Calculated properties

With PET-OMat-S+D3(BJ) (machine-learned potential), we obtain for SrLaGaO4 (#107) (biaxially strained by -1.5% in the (110) plane) a strain energy of 5.251 meV/atom and an average in-plane normal stress (+ tensile, − compressive) of -4.325 GPa.
Calculations on NaCl-type SrTe (uniaxially strained by +2.4% along [001], zero transverse strain) with GGA-PBE yield a strain energy of 4.483 meV/atom and a σ (uniaxial, tension positive) of 1.546 GPa.
Calculations on Ti2PbC MAX phase (biaxially strained by +0.75% in the (0001) plane) with PET-OMAD-S (machine-learned potential) yield a strain energy of 1.544 meV/atom and an average in-plane normal stress (+ tensile, − compressive) of 2.155 GPa.
With PET-OMAD-S (machine-learned potential), we obtain for beta-PbF2 (biaxially strained by +2.4% in the (001) plane) a strain energy of 5.699 meV/atom and an average in-plane normal stress (+ tensile, − compressive) of 2.308 GPa.
With GGA-PBE, we obtain for HfO2 (#137) (+1% strain applied along the [001] axis) a strain energy of 0.908 meV/atom and a σ (uniaxial, tension positive) of 2.592 GPa.
Calculations on HfZr3Se8 (#164) ((0001) in-plane biaxial strain of +1.5%, no out-of-plane cell relaxation) with r2SCAN+rVV10 yield a strain energy of 5.046 meV/atom and an average in-plane normal stress (+ tensile, − compressive) of 2.045 GPa.
With GFN1-xTB (tight binding), we obtain for GaN (biaxially strained by +1% in the (0001) plane) a strain energy of 1.710 meV/atom and an average in-plane normal stress (+ tensile, − compressive) of 2.091 GPa.
With SevenNet-l3i5 (machine-learned potential), we obtain for Bi4PO4I (C2/m) (-0.75% biaxial strain in the (001) plane) a strain energy of 0.794 meV/atom and an average in-plane normal stress (+ tensile, − compressive) of -0.827 GPa.
With GGA-PBE, we obtain for YScO3 (#194) (-0.8% strain applied along the [1-100] axis) a strain energy of 0.520 meV/atom and a σ (uniaxial, tension positive) of -1.376 GPa.
Calculations on rhombohedral Bi (applied [1-100]–[0001] shear of +3%) with LDA yield a strain energy of 1.698 meV/atom and a shear stress σs of 0.573 GPa.
With PET-OMAD-S (machine-learned potential), we obtain for mullite-type Bi2Al4O9 ((001) in-plane biaxial strain of +2%, no out-of-plane cell relaxation) a strain energy of 7.674 meV/atom and an average in-plane normal stress (+ tensile, − compressive) of 4.598 GPa.
With PET-MAD-S 1.6+D3(BJ) (machine-learned potential), we obtain for CuAu-ordered GaAlN2 (uniaxially strained by +3% along [001], zero transverse strain) a strain energy of 9.081 meV/atom and a σ (uniaxial, tension positive) of 8.797 GPa.